DFT results

When tetragonal BaVO2H (space group P4/mmm) is calculated with N12, the density of states within about 0.4 eV of the Fermi level is 0.476 states/eV per atom and the largest spin moment on one atom is 1.421 μB.
When rhombohedral BiZnPTe (space group R-3m) (+1% biaxial (0001) strain at constant perpendicular cell length) is calculated with r2SCAN+D3(BJ), the energy relative to the unstrained cell is 1.796 meV/atom and the mean in-plane stress, positive in tension is 1.143 GPa.
Experiment gives unstrained Mg2Ge (Fm-3m) a smallest direct gap of 1.64 eV. When antifluorite Mg2Ge (space group Fm-3m) (+2% uniaxial strain along [001]) is calculated with DFT (LDA) (remark: doubtful: the gap is so narrow that the bands may be crossed or inverted), the computed smallest direct gap is 0.810 eV.
We ran DFT-PBEsol on trigonal CaBeAsH (space group P3m1) and found that its electron effective mass is 0.63 electron masses.
When tetragonal TiPt2Al (space group P4/mmm) is calculated with DFT-HSE06, the lowest optical phonon at the zone centre (negative if imaginary) is 79.97 cm⁻¹.
We ran PBEsol+DMFT on hexagonal Ni3Sb (space group P6_3/mmc) (P = 20 GPa) and found that its largest lasting moment of a d shell in the paramagnet is 0.062 μB, its largest instantaneous moment of a d shell is 0.956 μB and its mass enhancement of the quasiparticles is 1.379.
When trigonal MgZn5S3Te3 (space group P3m1) (under uniaxial strain of -0.75% in the [11-20] direction) is calculated with DFT-PBEsol, the volume is 24.0 Å³ per atom.
We ran PET-OMat-S+D3(BJ) (machine-learned potential) on trigonal Cd3Hg2ZnTe6 (space group P3m1) ((0001)-plane biaxial strain: +2.4%) and found that its volume is 34.8 Å³ per atom.